Calculations on a Mn-on-Ti substitution in tetragonal TiRu4Ge3 [I4/mmm] (1 of 4 replaced) with DFT (PBEsol) (remark: doubtful) yield a substitution energy of 1.9 eV.
Calculations on an In-on-Sn substitution in tetragonal Ta5VSn2 [P-4m2] (1 of 8 replaced) with SevenNet-l3i5 (machine-learned potential) yield a substitution energy of 0.6 eV.
With r2SCAN+rVV10, we obtain for a S-on-O substitution (site 1 of 6) in monoclinic CoI2O6 [P21] (1 of 24 replaced) (remark: doubtful: it includes the strain energy of another functional's geometry) a substitution energy of 2.4 eV.
Calculations on Rh substituting for Co in Co3Si [P63/mmc] (1 in 18) with PET-OMat-S (machine-learned potential) yield a substitution energy of 0.0 eV.